Computed values

Q: What does r2SCAN on HSE06 geometries give for a germanium–oxygen divacancy (Vac_Ge–Vac_O) in tetragonal germanium oxide (charge -1, spin 1/2, about Cs symmetry, nucleus: Ge with 6 O at 1.75 to 1.99 Å, 4.3 Å from the atom with the most spin)?
A: The e²qQ/h of ⁷³Ge is 24.5 MHz and the Voronoi spin population of the atom is -0.001 electrons.